First-principles data

At the rev-vdW-DF2 level, the reaction PFO* → PO* + F* on Rh(211) shows a length of the breaking P-F bond in the transition state of 2.20 Å, a transition-state imaginary-mode wavenumber with immobile slab atoms, sign dropped of 170 cm⁻¹, a net QTAIM charge on the adsorbate in the transition state of -0.55 e and a zero-point energy correction to the forward activation energy of -0.04 eV.
According to rev-vdW-DF2, the F-transfer step from adsorbed PF3 to the Ir(111) surface, PF3* → PF2* + F* has a length of the breaking P-F bond in the transition state of 1.95 Å, a transition-state imaginary-mode wavenumber with immobile slab atoms, sign dropped of 151 cm⁻¹, a net QTAIM charge on the adsorbate in the transition state of -0.28 e and a zero-point energy correction to the forward activation energy of -0.06 eV.
According to rev-vdW-DF2, the reaction PF3* → PF2* + F* on Si-terminated hexagonal MoSi2(10-11) has a length of the breaking P-F bond in the transition state of 1.90 Å, a transition-state imaginary-mode wavenumber with immobile slab atoms, sign dropped of 206 cm⁻¹, a net QTAIM charge on the adsorbate in the transition state of -0.64 e and a zero-point energy correction to the forward activation energy of -0.03 eV.